First-principles data

adsorbate-free Co(0001), surface Co atom (bonded to H and 9 Co, and to C of the adsorbate; 0.1 Å above the adsorbate-free surface's top heavy atom) beside intact adsorbed AlMe2Cl, coverage = 1.19/nm2 by RPBE ΔSCF on r²SCAN+rVV10 geometries (remark: its lab check passed, but had no case like this; partly dissociated, with a bond stretched by over 18%; its calibration, in a metal, may not carry over; at best metastable, as a reacted form is lower; about the mean of a spin-split line) => core-level Co 2p3/2 binding energy (from the Fermi level, calibrated to one measured line) 778.16 eV